At the GGA-PBEsol level, NaAcTe2 (space group R-3m) shows a volume per atom of 36 Å3/atom.
According to GGA-PBEsol, As1 Ca1 Li1 (space group P-6m2) has a Voigt–Reuss–Hill shear modulus of 28.91 GPa, a VRH Young's modulus of 71.43 GPa, an elastic modulus C11 of 106.0 GPa, an elastic modulus C12 of 31.63 GPa and an elastic modulus C13 of 7.78 GPa.
According to HSE, Be1 Cd1 Se4 Zn2 (space group R3m) has a calculated smallest valence-to-conduction band gap at the same k-point of 2.121 eV.
At the SCAN+rVV10 level, ordered MoSe1.5Te0.5 (space group P-6m2) (remark: doubtful) shows a conduction-band effective mass of 0.69 m0.